Within HSE06, oxygen interstitial (O_i) in a-In-Ga-Zn-O with In:Ga:Zn = 1:3:2 (peroxo site, q = 0 geometry: d(O–Ga) = 1.87 Å, d(O–Zn) = 2.05 Å, d(O′–Zn) = 2.07 Å, d(O′–In) = 2.14 Å) (remark: a learned potential made the glass; not checked against measurements, and a related check on crystals missed; a single hole may be bound too weakly; one site in one model; a lower form of another sort isn't counted) is found to have an effective Hubbard correlation energy U of the defect of -1.20 eV.
the gas-phase ion-pair formation e⁻ + HfCp(OH)3 → Hf(OH)3⁺ + Cp⁻ + e⁻ was studied in PBE0-D3(BJ)//ωB97X-D3(BJ) (remark: not checked against measurements), where its 0 K thermochemical threshold energy equals 8.71 eV.